Simulation summary

Within DD-PBE0 on HSE06 geometries, In on Si's site next to interstitial C in diamond cubic Si [Fd-3m] (charge 0, spin 1/2, about Cs symmetry, nucleus: Si with 1 C at 1.81 Å and 3 Si at 2.33 to 2.39 Å, 1.81 Å from the atom with the most spin) (remark: sensitive to the k-mesh; rough, as it's sensitive to the k-mesh; the isotropic part lacks core polarization) is found to have a ²⁹Si Fermi contact term of 21.9 MHz and a ²⁹Si anisotropic hyperfine parameter b (with A∥ = a + 2b) of 1.15 MHz.
Within PBEsol on HSE06 geometries, the point defect C_i in 3C-silicon carbide (3C polytype, charge 0, spin 1, about D2d symmetry, nucleus: Si with 4 C at 1.87 to 1.89 Å, 7.33 Å from the atom with the most spin, mean of 8 alike) (remark: not a gapped ground state in this method; the isotropic part lacks core polarization) is found to have a ²⁹Si Fermi contact term of -4.14 MHz and a ²⁹Si anisotropic hyperfine parameter b (with A∥ = a + 2b) of -0.10 MHz.
Within DD-PBE0 on HSE06 geometries, the point defect Sb_N in β-silicon nitride (charge +1, spin 1/2, on the N site with 3 Si at a mean 1.74 Å, about Cs symmetry, nucleus: Si with 3 N at 1.72 to 1.77 Å and 1 Sb at 2.41 Å, 2.41 Å from the atom with the most spin, mean of 2 alike) (remark: this charge is never the stable one; the isotropic part lacks core polarization) is found to have a ²⁹Si Fermi contact term of 7.92 MHz and a ²⁹Si anisotropic hyperfine parameter b (with A∥ = a + 2b) of -1.75 MHz.
The point defect Zn_Si in α-quartz silica (charge -1, spin 1/2, about C2 symmetry, nucleus: Si with 4 O at 1.59 to 1.63 Å, 1.59 Å from the atom with the most spin, mean of 2 alike) was studied in DFT-HSE06 (remark: the isotropic part lacks core polarization), where its ²⁹Si Fermi contact term equals 8.13 MHz and its ²⁹Si anisotropic hyperfine parameter b (with A∥ = a + 2b) equals -0.73 MHz.